Compound & Space group & Method & Normalized volume derivative of the magnetic moment, (V/M)(dM/dV) & B [GPa] \\
\hline
MgMnPd6 & I4mm, No. 107 & r2SCAN & 0.24 & 151 \\